crystal; space group; system; functional; V0 (PBEsol) [Å^3/atom]; formation energy calculated with the PBEsol functional [eV per atom]
Co2GaAs; Pmm2, orthorhombic; compare: mixture; GGA-PBEsol; 13.43; -0.291